Relaxed structures from a DFT study of the reaction OH* + H2S → SH* + H2O (surface group's replacement) on hydroxylated anatase TiO2(001), with 4.7 terminal OH per nm²

They can include metastable forms and reference structures, such as a clean host or a free molecule. Learned potentials proposed many of the starting structures, and made any amorphous part.

A slab (H14O78STi36), relaxed in r2SCAN+rVV10 with the first 63 atoms held:
129
Lattice="11.3252 0 0 0 11.3252 0 0 0 27.5" pbc="T T F"
H 8.209 0.358 6
H 1.219 0.565 6.51
H 5.074 3.08 6.616
O 7.602 0.597 6.709
H 11.316 2.146 6.725
O 0.296 0.587 6.818
O 3.492 0.589 6.821
H 3.692 1.567 6.768
H 7.426 2.144 6.76
O 11.254 3.138 6.788
O 4.137 3.077 6.883
O 7.269 3.125 6.881
O 0.017 5.879 7.621
O 3.733 5.895 7.627
O 7.56 5.909 7.598
O 11.28 9.149 7.622
O 3.805 9.166 7.598
O 7.571 9.197 7.658
Ti 11.31 4.165 8.206
Ti 3.755 10.856 8.22
Ti 7.536 10.867 8.233
Ti 3.772 4.221 8.28
Ti 7.527 4.213 8.252
Ti 11.322 10.812 8.269
Ti -0.001 7.499 8.414
Ti 3.772 7.538 8.405
Ti 7.549 7.511 8.417
O 5.666 11.151 8.643
O 1.909 3.917 8.657
O 9.411 4.004 8.693
O 9.453 11.131 8.65
O 5.644 4.198 8.778
O 5.663 7.532 8.775
O 9.434 7.519 8.785
O 1.884 7.566 8.78
O 1.871 10.9 8.752
O 3.765 3.738 10.233
O 7.541 3.722 10.218
O 11.323 3.737 10.187
O 7.551 11.246 10.197
O 11.315 11.25 10.237
O 3.781 11.277 10.204
O 3.774 7.502 10.328
O 7.546 7.479 10.333
O 11.324 7.494 10.337
Ti 1.874 3.714 10.639
Ti 9.431 3.734 10.633
Ti 5.655 11.305 10.639
Ti 9.438 11.298 10.65
Ti 5.659 3.75 10.664
Ti 1.887 7.501 10.727
Ti 5.658 7.518 10.728
Ti 9.437 7.509 10.728
Ti 1.89 11.271 10.658
O 1.876 1.839 11.058
O 5.665 1.846 11.059
O 9.434 1.844 11.06
O 1.883 5.615 11.093
O 5.657 5.631 11.125
O 9.435 5.617 11.103
O 1.894 9.389 11.119
O 5.66 9.404 11.093
O 9.427 9.398 11.096
O 5.649 11.284 12.6
O 9.431 11.299 12.636
O 1.872 3.725 12.673
O 5.667 3.729 12.693
O 9.431 3.73 12.68
O 1.881 7.509 12.682
O 5.659 7.517 12.698
O 9.43 7.512 12.688
O 1.892 11.294 12.652
Ti 1.882 9.41 13.04
Ti 5.655 9.409 13.031
Ti 9.429 9.417 13.029
Ti 1.885 1.849 13.114
Ti 5.654 1.826 13.075
Ti 9.434 1.862 13.103
Ti 1.875 5.597 13.096
Ti 5.664 5.589 13.122
Ti 9.434 5.599 13.12
O 3.769 9.432 13.436
O 7.542 9.429 13.426
O 11.319 9.44 13.426
O 7.547 1.835 13.506
O 3.775 1.862 13.524
O 3.773 5.639 13.537
O 11.319 5.631 13.527
O 11.317 1.836 13.557
O 7.541 5.637 13.577
O 5.669 1.359 14.953
O 1.877 5.899 15.035
O 1.876 9.376 14.992
O 5.659 9.409 14.985
O 9.431 9.391 14.973
O 1.906 1.627 15.061
O 9.399 1.657 15.075
O 5.636 5.751 15.125
O 9.458 5.83 15.082
Ti 7.544 9.385 15.348
Ti 11.316 9.433 15.345
Ti 3.769 9.402 15.354
Ti 3.793 1.378 15.495
Ti 7.537 1.362 15.465
Ti 11.323 1.443 15.533
Ti 0.008 6.103 15.508
Ti 3.776 6.058 15.497
Ti 7.555 6.038 15.554
O 3.782 7.732 16.11
O 7.546 7.738 16.132
O 11.289 7.765 16.127
O 7.584 11.021 16.141
O 11.309 11.056 16.133
O 3.74 11.018 16.161
O 7.144 2.514 16.844
O 0.01 2.505 16.926
O 4.112 2.473 16.857
H 3.886 3.446 16.954
H 0.075 3.496 17.012
H 7.517 4.043 17.031
O 3.488 4.947 16.953
O 7.62 5.037 17.022
O 0.179 5.074 17.024
H 6.194 2.507 17.076
H 2.577 4.963 17.286
H 11.009 5.376 17.829
H 8.699 5.635 18.598
S 9.698 5.932 19.466
H 9.714 4.679 19.949

A slab (H14O78STi36), relaxed in r2SCAN+rVV10 with the first 63 atoms held:
129
Lattice="11.3252 0 0 0 11.3252 0 0 0 27.5" pbc="T T F"
H 8.209 0.358 6
H 1.219 0.565 6.51
H 5.074 3.08 6.616
O 7.602 0.597 6.709
H 11.316 2.146 6.725
O 0.296 0.587 6.818
O 3.492 0.589 6.821
H 3.692 1.567 6.768
H 7.426 2.144 6.76
O 11.254 3.138 6.788
O 4.137 3.077 6.883
O 7.269 3.125 6.881
O 0.017 5.879 7.621
O 3.733 5.895 7.627
O 7.56 5.909 7.598
O 11.28 9.149 7.622
O 3.805 9.166 7.598
O 7.571 9.197 7.658
Ti 11.31 4.165 8.206
Ti 3.755 10.856 8.22
Ti 7.536 10.867 8.233
Ti 3.772 4.221 8.28
Ti 7.527 4.213 8.252
Ti 11.322 10.812 8.269
Ti -0.001 7.499 8.414
Ti 3.772 7.538 8.405
Ti 7.549 7.511 8.417
O 5.666 11.151 8.643
O 1.909 3.917 8.657
O 9.411 4.004 8.693
O 9.453 11.131 8.65
O 5.644 4.198 8.778
O 5.663 7.532 8.775
O 9.434 7.519 8.785
O 1.884 7.566 8.78
O 1.871 10.9 8.752
O 3.765 3.738 10.233
O 7.541 3.722 10.218
O 11.323 3.737 10.187
O 7.551 11.246 10.197
O 11.315 11.25 10.237
O 3.781 11.277 10.204
O 3.774 7.502 10.328
O 7.546 7.479 10.333
O 11.324 7.494 10.337
Ti 1.874 3.714 10.639
Ti 9.431 3.734 10.633
Ti 5.655 11.305 10.639
Ti 9.438 11.298 10.65
Ti 5.659 3.75 10.664
Ti 1.887 7.501 10.727
Ti 5.658 7.518 10.728
Ti 9.437 7.509 10.728
Ti 1.89 11.271 10.658
O 1.876 1.839 11.058
O 5.665 1.846 11.059
O 9.434 1.844 11.06
O 1.883 5.615 11.093
O 5.657 5.631 11.125
O 9.435 5.617 11.103
O 1.894 9.389 11.119
O 5.66 9.404 11.093
O 9.427 9.398 11.096
O 5.643 11.286 12.603
O 9.434 11.296 12.637
O 1.867 3.722 12.672
O 5.668 3.722 12.694
O 9.428 3.725 12.68
O 1.883 7.512 12.671
O 5.656 7.516 12.699
O 9.43 7.508 12.687
O 1.884 11.295 12.656
Ti 1.881 9.413 13.04
Ti 5.652 9.408 13.031
Ti 9.429 9.415 13.029
Ti 5.648 1.827 13.079
Ti 1.88 1.859 13.107
Ti 9.43 1.865 13.098
Ti 1.879 5.61 13.097
Ti 5.666 5.588 13.125
Ti 9.437 5.602 13.127
O 3.767 9.414 13.436
O 7.541 9.41 13.422
O 11.319 9.396 13.427
O 3.76 1.849 13.531
O 7.548 1.814 13.51
O 11.31 1.812 13.549
O 3.777 5.614 13.53
O 11.323 5.6 13.543
O 7.542 5.621 13.577
O 5.663 1.41 14.967
O 1.895 6.034 14.992
O 1.877 9.42 14.993
O 9.429 9.416 14.973
O 5.658 9.462 14.981
O 1.881 1.697 15.089
O 9.405 1.695 15.096
O 5.634 5.784 15.115
O 9.454 5.871 15.071
Ti 7.542 9.395 15.344
Ti 11.315 9.414 15.346
Ti 3.769 9.429 15.356
Ti 3.785 1.413 15.51
Ti 7.535 1.374 15.471
Ti 11.322 1.436 15.521
Ti 0.013 6.106 15.515
Ti 3.771 6.098 15.484
Ti 7.558 6.053 15.551
O 3.806 7.775 16.119
O 7.529 7.763 16.129
O 7.587 11.043 16.137
O 11.291 11.086 16.112
O 11.303 7.8 16.155
O 3.731 11.056 16.162
O 4.095 2.495 16.886
O 7.146 2.5 16.884
O 3.423 4.97 16.904
O 0.255 5.055 16.923
O 11.296 2.523 16.985
H 3.865 3.468 16.961
H 7.451 4.03 16.965
H 0.171 4.055 16.953
O 7.614 5.017 16.982
H 6.204 2.475 17.139
H 2.491 4.985 17.187
H 10.629 2.486 17.715
H 8.899 4.181 18.595
S 9.298 3.127 19.335
H 10.287 3.834 19.906

A slab (H14O78STi36), relaxed in r2SCAN+rVV10 with the first 63 atoms held:
129
Lattice="11.3252 0 0 0 11.3252 0 0 0 27.5" pbc="T T F"
H 8.209 0.358 6
H 1.219 0.565 6.51
H 5.074 3.08 6.616
O 7.602 0.597 6.709
H 11.316 2.146 6.725
O 0.296 0.587 6.818
O 3.492 0.589 6.821
H 3.692 1.567 6.768
H 7.426 2.144 6.76
O 11.254 3.138 6.788
O 4.137 3.077 6.883
O 7.269 3.125 6.881
O 0.017 5.879 7.621
O 3.733 5.895 7.627
O 7.56 5.909 7.598
O 11.28 9.149 7.622
O 3.805 9.166 7.598
O 7.571 9.197 7.658
Ti 11.31 4.165 8.206
Ti 3.755 10.856 8.22
Ti 7.536 10.867 8.233
Ti 3.772 4.221 8.28
Ti 7.527 4.213 8.252
Ti 11.322 10.812 8.269
Ti -0.001 7.499 8.414
Ti 3.772 7.538 8.405
Ti 7.549 7.511 8.417
O 5.666 11.151 8.643
O 1.909 3.917 8.657
O 9.411 4.004 8.693
O 9.453 11.131 8.65
O 5.644 4.198 8.778
O 5.663 7.532 8.775
O 9.434 7.519 8.785
O 1.884 7.566 8.78
O 1.871 10.9 8.752
O 3.765 3.738 10.233
O 7.541 3.722 10.218
O 11.323 3.737 10.187
O 7.551 11.246 10.197
O 11.315 11.25 10.237
O 3.781 11.277 10.204
O 3.774 7.502 10.328
O 7.546 7.479 10.333
O 11.324 7.494 10.337
Ti 1.874 3.714 10.639
Ti 9.431 3.734 10.633
Ti 5.655 11.305 10.639
Ti 9.438 11.298 10.65
Ti 5.659 3.75 10.664
Ti 1.887 7.501 10.727
Ti 5.658 7.518 10.728
Ti 9.437 7.509 10.728
Ti 1.89 11.271 10.658
O 1.876 1.839 11.058
O 5.665 1.846 11.059
O 9.434 1.844 11.06
O 1.883 5.615 11.093
O 5.657 5.631 11.125
O 9.435 5.617 11.103
O 1.894 9.389 11.119
O 5.66 9.404 11.093
O 9.427 9.398 11.096
O 1.89 11.286 12.648
O 5.654 11.303 12.634
O 9.436 11.285 12.622
O 1.879 3.716 12.671
O 5.654 3.729 12.692
O 9.437 3.721 12.683
O 1.889 7.496 12.695
O 5.661 7.534 12.667
O 9.428 7.505 12.691
Ti 1.888 9.401 13.04
Ti 5.66 9.427 13.029
Ti 9.434 9.408 13.029
Ti 1.882 1.841 13.104
Ti 9.442 1.848 13.082
Ti 5.653 1.865 13.103
Ti 1.881 5.584 13.117
Ti 5.66 5.626 13.102
Ti 9.428 5.591 13.129
O 3.775 9.406 13.432
O 7.547 9.401 13.429
O 11.322 9.379 13.424
O 7.544 1.808 13.52
O 11.321 1.815 13.511
O 3.769 5.609 13.53
O 7.541 5.595 13.548
O 3.774 1.821 13.556
O -0.001 5.606 13.574
O 9.44 1.556 15.018
O 5.645 6.1 14.984
O 1.884 9.44 14.984
O 5.66 9.444 14.984
O 9.439 9.457 14.979
O 1.859 1.628 15.059
O 5.68 1.714 15.095
O 1.916 5.812 15.094
O 9.411 5.845 15.079
Ti 7.549 9.421 15.349
Ti 11.322 9.377 15.341
Ti 3.775 9.438 15.351
Ti 3.762 1.446 15.54
Ti 7.541 1.421 15.484
Ti 11.307 1.368 15.497
Ti 11.316 6.033 15.545
Ti 3.775 6.121 15.482
Ti 7.526 6.107 15.514
O 0.003 7.756 16.125
O 3.736 7.799 16.131
O 0.028 11.04 16.145
O 7.541 11.084 16.124
O 7.576 7.806 16.15
O 3.763 11.079 16.153
O 7.829 2.554 16.919
O 4.148 4.997 16.891
O 7.225 5.041 16.902
O 11.305 4.986 16.948
O 11.152 2.408 17.006
O 3.697 2.472 16.982
H 3.793 3.467 17.019
H 11.256 3.995 17.036
H 7.433 4.064 16.974
H 5.09 5.016 17.146
H 8.733 2.532 17.271
H 0.307 2.051 17.799
H 1.639 0.005 18.465
H 2.622 1.668 18.57
S 1.614 1.088 19.261

A slab (H14O78STi36), relaxed in r2SCAN+rVV10 with the first 63 atoms held:
129
Lattice="11.3252 0 0 0 11.3252 0 0 0 27.5" pbc="T T F"
H 8.209 0.358 6
H 1.219 0.565 6.51
H 5.074 3.08 6.616
O 7.602 0.597 6.709
H 11.316 2.146 6.725
O 0.296 0.587 6.818
O 3.492 0.589 6.821
H 3.692 1.567 6.768
H 7.426 2.144 6.76
O 11.254 3.138 6.788
O 4.137 3.077 6.883
O 7.269 3.125 6.881
O 0.017 5.879 7.621
O 3.733 5.895 7.627
O 7.56 5.909 7.598
O 11.28 9.149 7.622
O 3.805 9.166 7.598
O 7.571 9.197 7.658
Ti 11.31 4.165 8.206
Ti 3.755 10.856 8.22
Ti 7.536 10.867 8.233
Ti 3.772 4.221 8.28
Ti 7.527 4.213 8.252
Ti 11.322 10.812 8.269
Ti -0.001 7.499 8.414
Ti 3.772 7.538 8.405
Ti 7.549 7.511 8.417
O 9.453 11.131 8.65
O 5.666 11.151 8.643
O 1.91 3.917 8.657
O 9.411 4.004 8.693
O 5.644 4.198 8.778
O 5.663 7.532 8.775
O 9.434 7.519 8.785
O 1.884 7.566 8.78
O 1.871 10.9 8.752
O 3.765 3.738 10.233
O 7.541 3.722 10.218
O 11.323 3.737 10.187
O 7.551 11.246 10.197
O 11.315 11.25 10.237
O 3.781 11.277 10.204
O 3.774 7.502 10.328
O 7.546 7.479 10.333
O 11.324 7.494 10.337
Ti 1.874 3.714 10.639
Ti 9.431 3.734 10.633
Ti 5.655 11.305 10.639
Ti 9.438 11.298 10.65
Ti 5.659 3.75 10.664
Ti 1.887 7.501 10.727
Ti 5.658 7.518 10.728
Ti 9.437 7.51 10.728
Ti 1.89 11.271 10.658
O 1.876 1.839 11.058
O 5.665 1.846 11.06
O 9.434 1.844 11.06
O 1.883 5.615 11.093
O 5.657 5.632 11.125
O 9.435 5.617 11.103
O 1.894 9.389 11.119
O 5.66 9.404 11.093
O 9.427 9.398 11.096
O 5.653 11.287 12.608
O 9.439 11.296 12.637
O 1.874 3.72 12.673
O 5.669 3.722 12.694
O 9.426 3.725 12.679
O 1.885 7.51 12.671
O 5.66 7.518 12.699
O 9.432 7.51 12.687
O 1.882 11.292 12.654
Ti 1.885 9.411 13.039
Ti 5.66 9.41 13.029
Ti 9.432 9.416 13.029
Ti 5.656 1.83 13.084
Ti 1.879 1.855 13.109
Ti 9.431 1.868 13.095
Ti 1.878 5.608 13.096
Ti 5.67 5.588 13.125
Ti 9.432 5.603 13.126
O 3.771 9.412 13.433
O 7.546 9.406 13.424
O 11.322 9.386 13.427
O 3.768 1.839 13.529
O 7.554 1.813 13.517
O 11.312 1.818 13.547
O 3.776 5.616 13.53
O 11.321 5.596 13.541
O 7.54 5.62 13.574
O 5.666 1.449 14.987
O 1.893 6.025 14.994
O 1.883 9.414 14.992
O 9.436 9.439 14.977
O 5.659 9.477 14.98
O 1.886 1.665 15.075
O 9.416 1.707 15.095
O 5.632 5.788 15.114
O 9.45 5.876 15.065
Ti 7.546 9.407 15.346
Ti 11.319 9.401 15.345
Ti 3.774 9.423 15.35
Ti 3.785 1.402 15.501
Ti 7.545 1.392 15.488
Ti 11.311 1.425 15.524
Ti 0.006 6.087 15.513
Ti 3.771 6.093 15.476
Ti 7.556 6.059 15.56
O 3.808 7.773 16.114
O 7.526 7.78 16.124
O 11.307 7.792 16.149
O 0.014 11.08 16.123
O 7.584 11.056 16.141
O 3.723 11.054 16.17
O 4.021 2.466 16.921
O 7.202 2.511 16.906
O 0.216 5.012 16.898
O 3.425 4.954 16.892
O 0.005 2.463 17.026
H 3.836 3.453 16.959
H 0.073 4.027 17.015
O 7.617 5.058 16.996
H 7.562 4.067 17.06
H 6.272 2.501 17.194
H 2.489 4.968 17.159
H 0.48 2.085 17.807
H 1.842 11.315 18.312
H 2.885 1.591 18.57
S 1.838 1.007 19.191

A slab (H12O77STi36), relaxed in r2SCAN+rVV10 with the first 63 atoms held:
126
Lattice="11.3252 0 0 0 11.3252 0 0 0 27.5" pbc="T T F"
H 8.209 0.358 6
H 1.219 0.565 6.51
H 5.074 3.08 6.616
O 7.602 0.597 6.709
H 11.316 2.146 6.725
O 0.296 0.587 6.818
O 3.492 0.589 6.821
H 3.692 1.567 6.768
H 7.426 2.144 6.76
O 11.254 3.138 6.788
O 4.137 3.077 6.883
O 7.269 3.125 6.881
O 0.017 5.879 7.621
O 3.733 5.895 7.627
O 7.56 5.909 7.598
O 11.28 9.149 7.622
O 3.805 9.166 7.598
O 7.571 9.197 7.658
Ti 11.31 4.165 8.206
Ti 3.755 10.856 8.22
Ti 7.536 10.867 8.233
Ti 3.772 4.221 8.28
Ti 7.527 4.213 8.252
Ti 11.322 10.812 8.269
Ti -0.001 7.499 8.414
Ti 3.772 7.538 8.405
Ti 7.549 7.511 8.417
O 5.666 11.151 8.643
O 1.909 3.917 8.657
O 9.411 4.004 8.693
O 9.453 11.131 8.65
O 5.644 4.198 8.778
O 5.663 7.532 8.775
O 9.434 7.519 8.785
O 1.884 7.566 8.78
O 1.871 10.9 8.752
O 3.765 3.738 10.233
O 7.541 3.722 10.218
O 11.323 3.737 10.187
O 7.551 11.246 10.197
O 11.315 11.25 10.237
O 3.781 11.277 10.204
O 3.774 7.502 10.328
O 7.546 7.479 10.333
O 11.324 7.494 10.337
Ti 1.874 3.714 10.639
Ti 9.431 3.734 10.633
Ti 5.655 11.305 10.639
Ti 9.438 11.298 10.65
Ti 5.659 3.75 10.664
Ti 1.887 7.501 10.727
Ti 5.658 7.518 10.728
Ti 9.437 7.509 10.728
Ti 1.89 11.271 10.658
O 1.876 1.839 11.058
O 5.665 1.846 11.059
O 9.434 1.844 11.06
O 1.883 5.615 11.093
O 5.657 5.631 11.125
O 9.435 5.617 11.103
O 1.894 9.389 11.119
O 5.66 9.404 11.093
O 9.427 9.398 11.096
O 5.647 11.303 12.628
O 9.451 11.282 12.597
O 1.887 3.733 12.675
O 5.654 3.734 12.689
O 9.428 3.727 12.682
O 1.873 7.506 12.677
O 5.662 7.52 12.698
O 9.428 7.505 12.7
O 1.891 11.295 12.658
Ti 1.883 9.417 13.039
Ti 5.653 9.421 13.026
Ti 9.442 9.405 13.026
Ti 5.666 1.849 13.111
Ti 9.44 1.828 13.07
Ti 1.898 1.864 13.107
Ti 1.871 5.614 13.112
Ti 5.652 5.596 13.115
Ti 9.425 5.575 13.124
O 0 9.417 13.429
O 3.77 9.428 13.424
O 7.549 9.47 13.404
O 0.007 1.848 13.507
O 7.556 1.854 13.506
O 3.776 5.646 13.543
O 3.775 1.844 13.558
O 11.296 5.618 13.57
O 7.533 5.653 13.554
O 9.452 1.337 14.938
O 1.885 5.952 15.028
O 1.886 9.346 14.989
O 5.661 9.409 14.967
O 9.437 9.443 14.971
O 5.695 1.611 15.054
O 1.862 1.676 15.083
O 5.649 5.725 15.139
O 9.397 5.71 15.149
Ti 3.773 9.412 15.344
Ti 7.549 9.439 15.314
Ti 11.323 9.385 15.352
Ti 3.786 1.428 15.541
Ti 7.578 1.374 15.479
Ti 11.321 1.366 15.459
Ti 11.319 6.045 15.548
Ti 3.767 6.074 15.513
Ti 7.537 6.068 15.523
O 7.577 7.749 16.024
O 3.814 7.748 16.115
O 11.26 7.744 16.137
O 0.055 11.025 16.135
O 3.758 11.04 16.126
O 7.517 11.022 16.163
O 7.94 2.452 16.834
O 10.907 2.533 16.814
O 3.839 2.453 16.956
H 9.951 2.537 17.03
H 0.034 4.042 17.008
O 0.207 5.025 16.987
O 3.47 4.999 16.979
H 3.78 3.443 17.051
H 7.612 3.332 17.187
H 2.564 5.039 17.328
S 7.233 5.167 17.701
H 8.502 5.44 18.066

A slab (H12O77STi36), relaxed in r2SCAN+rVV10 with the first 63 atoms held:
126
Lattice="11.3252 0 0 0 11.3252 0 0 0 27.5" pbc="T T F"
H 8.209 0.358 6
H 1.219 0.565 6.51
H 5.074 3.08 6.616
O 7.602 0.597 6.709
H 11.316 2.146 6.725
O 0.296 0.587 6.818
O 3.492 0.589 6.821
H 3.692 1.567 6.768
H 7.426 2.144 6.76
O 11.254 3.138 6.788
O 4.137 3.077 6.883
O 7.269 3.125 6.881
O 0.017 5.879 7.621
O 3.733 5.895 7.627
O 7.56 5.909 7.598
O 11.28 9.149 7.622
O 3.805 9.166 7.598
O 7.571 9.197 7.658
Ti 11.31 4.165 8.206
Ti 3.755 10.856 8.22
Ti 7.536 10.867 8.233
Ti 3.772 4.221 8.28
Ti 7.527 4.213 8.252
Ti 11.322 10.812 8.269
Ti -0.001 7.499 8.414
Ti 3.772 7.538 8.405
Ti 7.549 7.511 8.417
O 5.666 11.151 8.643
O 1.909 3.917 8.657
O 9.411 4.004 8.693
O 9.453 11.131 8.65
O 5.644 4.198 8.778
O 5.663 7.532 8.775
O 9.434 7.519 8.785
O 1.884 7.566 8.78
O 1.871 10.9 8.752
O 3.765 3.738 10.233
O 7.541 3.722 10.218
O 11.323 3.737 10.187
O 7.551 11.246 10.197
O 11.315 11.25 10.237
O 3.781 11.277 10.204
O 3.774 7.502 10.328
O 7.546 7.479 10.333
O 11.324 7.494 10.337
Ti 1.874 3.714 10.639
Ti 9.431 3.734 10.633
Ti 5.655 11.305 10.639
Ti 9.438 11.298 10.65
Ti 5.659 3.75 10.664
Ti 1.887 7.501 10.727
Ti 5.658 7.518 10.728
Ti 9.437 7.509 10.728
Ti 1.89 11.271 10.658
O 1.876 1.839 11.058
O 5.665 1.846 11.059
O 9.434 1.844 11.06
O 1.883 5.615 11.093
O 5.657 5.631 11.125
O 9.435 5.617 11.103
O 1.894 9.389 11.119
O 5.66 9.404 11.093
O 9.427 9.398 11.096
O 5.646 11.291 12.611
O 9.436 11.296 12.638
O 1.872 3.718 12.672
O 5.67 3.718 12.697
O 9.428 3.722 12.678
O 1.904 7.511 12.661
O 5.66 7.516 12.7
O 9.426 7.505 12.688
O 1.882 11.295 12.662
Ti 1.895 9.413 13.035
Ti 5.658 9.409 13.029
Ti 9.428 9.415 13.024
Ti 5.646 1.829 13.096
Ti 1.872 1.865 13.11
Ti 9.426 1.868 13.095
Ti 1.889 5.616 13.09
Ti 5.675 5.588 13.129
Ti 9.443 5.6 13.127
O -0.001 9.36 13.403
O 3.777 9.412 13.431
O 7.544 9.404 13.418
O 7.551 1.802 13.523
O 11.307 1.8 13.537
O 0.005 5.594 13.526
O 3.783 5.599 13.53
O 3.747 1.833 13.551
O 7.55 5.616 13.579
O 5.659 1.484 15.002
O 1.901 6.095 14.967
O 1.888 9.382 14.981
O 9.435 9.44 14.964
O 5.663 9.488 14.979
O 1.847 1.761 15.128
O 9.423 1.751 15.11
O 5.639 5.795 15.112
O 9.47 5.843 15.077
Ti 7.547 9.409 15.339
Ti 11.323 9.378 15.311
Ti 3.775 9.43 15.354
Ti 3.771 1.431 15.531
Ti 7.541 1.404 15.497
Ti 11.31 1.412 15.511
Ti 0.024 6.101 15.501
Ti 3.774 6.107 15.478
Ti 7.565 6.055 15.558
O 0.03 11.066 16.034
O 3.831 7.786 16.124
O 7.541 7.779 16.111
O 11.285 7.791 16.146
O 3.708 11.068 16.149
O 7.591 11.066 16.128
O 4.006 2.482 16.943
O 7.216 2.509 16.93
O 3.381 4.972 16.871
O 0.362 5.081 16.907
H 3.818 3.464 16.989
O 7.616 5.059 16.998
H 7.555 4.069 17.071
H 2.432 4.982 17.108
H 0.047 4.185 17.224
H 6.3 2.483 17.256
S 10.988 2.331 17.677
H 0.924 2.049 18.063

A slab (H12O77STi36), relaxed in r2SCAN+rVV10 with the first 63 atoms held:
126
Lattice="11.3252 0 0 0 11.3252 0 0 0 27.5" pbc="T T F"
H 8.209 0.358 6
H 1.219 0.565 6.51
H 5.074 3.08 6.616
O 7.602 0.597 6.709
H 11.316 2.146 6.725
O 0.296 0.587 6.818
O 3.492 0.589 6.821
H 3.692 1.567 6.768
H 7.426 2.144 6.76
O 11.254 3.138 6.788
O 4.137 3.077 6.883
O 7.269 3.125 6.881
O 0.017 5.879 7.621
O 3.733 5.895 7.627
O 7.56 5.909 7.598
O 11.28 9.149 7.622
O 3.805 9.166 7.598
O 7.571 9.197 7.658
Ti 11.31 4.165 8.206
Ti 3.755 10.856 8.22
Ti 7.536 10.867 8.233
Ti 3.772 4.221 8.28
Ti 7.527 4.213 8.252
Ti 11.322 10.812 8.269
Ti -0.001 7.499 8.414
Ti 3.772 7.538 8.405
Ti 7.549 7.511 8.417
O 5.666 11.151 8.643
O 1.909 3.917 8.657
O 9.411 4.004 8.693
O 9.453 11.131 8.65
O 5.644 4.198 8.778
O 5.663 7.532 8.775
O 9.434 7.519 8.785
O 1.884 7.566 8.78
O 1.871 10.9 8.752
O 3.765 3.738 10.233
O 7.541 3.722 10.218
O 11.323 3.737 10.187
O 7.551 11.246 10.197
O 11.315 11.25 10.237
O 3.781 11.277 10.204
O 3.774 7.502 10.328
O 7.546 7.479 10.333
O 11.324 7.494 10.337
Ti 1.874 3.714 10.639
Ti 9.431 3.734 10.633
Ti 5.655 11.305 10.639
Ti 9.438 11.298 10.65
Ti 5.659 3.75 10.664
Ti 1.887 7.501 10.727
Ti 5.658 7.518 10.728
Ti 9.437 7.509 10.728
Ti 1.89 11.271 10.658
O 1.876 1.839 11.058
O 5.665 1.846 11.059
O 9.434 1.844 11.06
O 1.883 5.615 11.093
O 5.657 5.631 11.125
O 9.435 5.617 11.103
O 1.894 9.389 11.119
O 5.66 9.404 11.093
O 9.427 9.398 11.096
O 5.64 11.303 12.624
O 9.446 11.283 12.603
O 1.882 3.734 12.675
O 5.652 3.733 12.689
O 9.427 3.728 12.682
O 1.871 7.504 12.679
O 5.662 7.52 12.699
O 9.426 7.504 12.698
O 1.884 11.294 12.657
Ti 1.878 9.416 13.038
Ti 5.648 9.422 13.024
Ti 9.437 9.405 13.024
Ti 5.661 1.847 13.111
Ti 9.431 1.831 13.076
Ti 1.889 1.864 13.106
Ti 1.872 5.613 13.114
Ti 5.657 5.595 13.114
Ti 9.427 5.577 13.123
O 3.763 9.428 13.42
O 11.319 9.413 13.428
O 7.545 9.47 13.399
O 0.001 1.843 13.507
O 7.549 1.851 13.508
O 3.78 5.65 13.539
O 3.766 1.845 13.555
O 7.537 5.649 13.553
O 11.3 5.619 13.574
O 9.445 1.385 14.956
O 5.682 1.596 15.047
O 1.895 5.936 15.035
O 1.881 9.348 14.987
O 5.652 9.433 14.962
O 9.431 9.42 14.972
O 1.854 1.681 15.082
O 5.656 5.719 15.144
O 9.399 5.719 15.148
Ti 3.767 9.422 15.339
Ti 7.543 9.437 15.308
Ti 11.317 9.378 15.351
Ti 3.779 1.432 15.537
Ti 7.565 1.371 15.492
Ti 11.317 1.369 15.465
Ti 3.774 6.081 15.502
Ti 7.545 6.067 15.524
Ti -0.001 6.039 15.555
O 7.523 7.75 16.015
O 11.273 7.74 16.14
O 3.822 7.754 16.104
O 0.039 11.024 16.124
O 3.742 11.046 16.128
O 7.523 11.016 16.16
O 7.851 2.397 16.891
O 3.833 2.467 16.946
O 10.944 2.511 16.857
H 3.789 3.458 17.037
H 0.047 4.03 17.023
O 0.213 5.014 16.983
O 3.536 5.026 17.002
H 10.008 2.489 17.132
H 7.643 3.324 17.216
H 2.648 5.084 17.39
S 7.521 5.18 17.733
H 6.179 5.23 17.842
